{"compound": "Ca2LaZn3(110) surface", "space_group": "P4/mmm", "system": "10.2 Å thick film", "method": "r²SCAN", "surface energy [J m⁻²]": 0.74}
{"compound": "rock salt GaN(110) surface", "system": "13.4 Å thick film", "method": "PBEsol", "surface energy [J m⁻²]": 1.94}